According to r2SCAN meta-GGA, a Ge_Si center in MgNi2Si2 (I4/mmm) (1 in 10) has a lattice constant a of 3.819 Å, a lattice constant c of 9.568 Å, a mean distance from the doped site to its 5 nearest neighbours of 2.344 Å and a change in volume per atom of 0.890 %.
According to HISS, CdS(100) surface (P42/mnm) (10.6 Å film) (remark: doubtful: it includes the strain energy of another functional's geometry) has a surface energy of 0.3 J/m².
At the MS-B86bl level, a freestanding sheet of VSe5 (Cmcm) (2 layers) shows a spin polarisation near the Fermi level of 40.88 % and a largest spin moment on one atom of 1.266 μB.
At the DFT (PBEsol) level, a (101) film of Ti4SiBi2 (about 9 Å thick (on the ordered crystal's own axes), with Sc for the outermost Ti) shows a density of states within about 0.2 eV of the Fermi level of 1.141 states/eV per atom, a spin polarisation near the Fermi level of -4.59 % and a largest spin moment on one atom of 0.424 μB.
According to r2SCAN meta-GGA, a neutral In vacancy (site 2 of 3) in In3AlN4 (Pmn21) (32-atom cell) (remark: doubtful) has a largest spin moment on one atom of 0.661 μB.
According to DFT (PBEsol), NbNiCuAl (F-43m) has a bulk modulus of 184 GPa.
According to r²SCAN+D3(BJ), a Hg_In center in InGa3Al2As6 (P1) (1 in 4) has a calculated widest gap near the Fermi level of 0.708 eV and a calculated gap between filled and empty levels of 0.000 eV.
According to TASK, a Ru_Sc center in Sc4C3 (I-43d) (1 in 16) has a calculated widest gap near the Fermi level of 0.677 eV and a calculated gap between filled and empty levels of 0.000 eV.
According to optB88-vdW, a neutral In vacancy in YSc2InN (P4/mmm) (30-atom cell) has a density of states within about 0.4 eV of the Fermi level of 0.678 states/eV per atom.
At the TM level, NbRh2Al (P4/mmm) (remark: doubtful: it includes the strain energy of another functional's geometry) shows an energy of formation of -0.8 eV per atom.
According to vdW-DF-C09, RbAgO2(100) surface (C2/c) (6.5 Å film) has an electron affinity of 1.5 eV.
According to r2SCAN meta-GGA, ErAgSi (P-62m) has an energy of formation of -0.7 eV per atom.
At the r2SCAN meta-GGA level, a neutral La-on-Ca antisite in Ca2La4As3N2 (I4/mmm) (33-atom cell) shows a density of states within about 0.4 eV of the Fermi level of 0.251 states/eV per atom.
According to SOGGA, a Va_Al^{0} center (12-fold site) in Ca2Ga2Al5 (P4/mmm) (36-atom cell) has a density of states within about 0.4 eV of the Fermi level of 0.346 states/eV per atom.
At the DFT (PBEsol) level, Ga3AlSb2As2 (Amm2) shows an energy of mixing from Ga3AlSb4 and Ga3AlAs4 in the Amm2 structure of 28.77 meV/atom.
At the HISS level, a film, in (010) orientation, of HfIn2 (about 14 Å thick, with Cd for the outermost In) shows a calculated band gap of 0.0 eV.
At the r2SCAN meta-GGA level, Ag substituting for Zn in Sr4Zn2AlSi5 (P-6m2) (1 in 6) (remark: doubtful: the cells may differ in a second way, such as a distortion that only some of them made, so their differences needn't come from the stated change) shows a density of states within about 0.4 eV of the Fermi level of 0.354 states/eV per atom.
At the HISS level, MgCd2ZnO4(010) surface (C2/m) (4.7 Å film) shows a calculated band gap of 1.3 eV.
At the r2SCAN meta-GGA level, TaWCr2(110) surface (Fm-3m) (6.4 Å film) shows a work function of 4.8 eV.
According to CAM-B3LYP, a Va_Se^{0} center in Pt2SSe (P-4m2) (32-atom cell) has a calculated widest gap near the Fermi level of 3.387 eV and a calculated gap between filled and empty levels of 3.387 eV.
According to N12, Mg2FeCu7In2 (Cmm2) (close pair) (remark: doubtful: it includes the strain energy of another functional's geometry) has an interaction energy of the pair (negative for attraction) of -0.310 eV.
According to HSE06 hybrid DFT, a Cu_Y^{0} center in Mg3Y3CuSi2 (P-62m) (27-atom cell) has a density of states within about 0.4 eV of the Fermi level of 0.249 states/eV per atom.
At the DFT (PBEsol) level, a film, in (001) orientation, of ScZnIn2 (about 7 Å thick ({0001} on the underlying hexagonal axes), with Hg for the outermost In) shows a work function of 4.0 eV.
At the r2SCAN meta-GGA level, Mg2CdS2Te (Cm) shows a density of states within about 0.4 eV of the Fermi level of 0.066 states/eV per atom.